At the PBE+D3(BJ) level, ordered InP0.6As0.4 (Cm, no. 8) (remark: doubtful: it includes the strain energy of another functional's geometry) shows an enthalpy of formation of -0.19 eV atom⁻¹.
At the SCAN level, BiGeSb3SnTe8 (Pm, no. 6) (remark: doubtful: it includes the strain energy of another functional's geometry) shows an enthalpy of formation of 0.01 eV atom⁻¹.
According to LAK, ordered Ta0.5Nb0.5P (C2, no. 5) (remark: doubtful: it includes the strain energy of another functional's geometry) has an enthalpy of formation of -1.00 eV atom⁻¹.
At the SevenNet-l3i5 (machine-learned potential) level, SnGeTe2 (Cm) shows an enthalpy of formation of -0.19 eV atom⁻¹.
At the LDA level, a 2D sheet of GST-124 (R3m, no. 160) (1-layer) shows an enthalpy of formation of -0.05 eV atom⁻¹.
According to PET-MAD-S 1.6 (machine-learned potential), HfSe3TeZr (Pm, no. 6) (remark: doubtful: it includes the strain energy of another functional's geometry) has an enthalpy of formation of -1.41 eV atom⁻¹.
According to PW91, wurtzite aluminium nitride (remark: doubtful: it includes the strain energy of another functional's geometry) has an enthalpy of formation of -1.49 eV atom⁻¹. In the lab, AlN (P63mc) shows a formation enthalpy of -318 kJ/mol (hexagonal, 298 K).
At the r2SCAN level, LuSc7Te (P-6, no. 174) shows an enthalpy of formation of -0.32 eV atom⁻¹.
According to r2SCAN, AlGaO6Sc2 (Cm, no. 8) has an enthalpy of formation of -3.17 eV atom⁻¹.
According to rev-vdW-DF2, a sheet of MnPSe3 (C2/m) (1 layer) has an enthalpy of formation of -0.14 eV atom⁻¹.
At the PBE level, AgAuCl3Cs2I3 (Fmm2, no. 42) shows an enthalpy of formation of -0.97 eV atom⁻¹.
According to PBE+D3(BJ), orthorhombic dicadmium stannate (remark: doubtful: it includes the strain energy of another functional's geometry) has an enthalpy of formation of -1.40 eV atom⁻¹.
According to LDA, MoSnTe8Zr2 (P2/m, no. 10) (remark: not the ground state; doubtful: it includes the strain energy of another functional's geometry) has an enthalpy of formation of -0.41 eV atom⁻¹.
At the PBE level, Al3As2InP2 (P1, no. 1) shows an enthalpy of formation of -0.46 eV atom⁻¹.
According to PBEsol+D3, CaGa4 (C2/m, no. 12) (remark: doubtful: it includes the strain energy of another functional's geometry) has an enthalpy of formation of -0.42 eV atom⁻¹.
According to LDA, MoSeTe (P-3m1, no. 164) has an enthalpy of formation of -0.50 eV atom⁻¹.